DFT results

PbZnSe2 [I4/mcm]
functional: r2SCAN
atomic volume: 23.6 Å³/atom

In5Sb4Bi [R3m], +2.25% uniaxial strain along [0001]
functional: PBEsol
atomic volume: 35.7 Å³/atom

Ge7Si5 [Cm]
functional: r2SCAN
atomic volume: 21.6 Å³/atom

LaBiAl2O6 [I-42m], at 1.5 GPa
functional: r2SCAN
atomic volume: 10.7 Å³/atom